interstitial oxygen near the interface between amorphous SiO2 and the underlying amorphous InGaZnO4, 4.7 Å into the amorphous InGaZnO4 from interface 1, bonded to 1 Ga + 1 In + 1 O at charge +2, bonded to 2 Ga + 2 In at charge -2 by TASK (remark: one site in one model; shallow levels aren't counted; includes a wider rearrangement of the stack; the defect moves or rebonds away from this site) => stable charge with the Fermi level at the VBM of amorphous InGaZnO4 0.00 e, stable charge with the Fermi level at the CBM of amorphous InGaZnO4 -2 e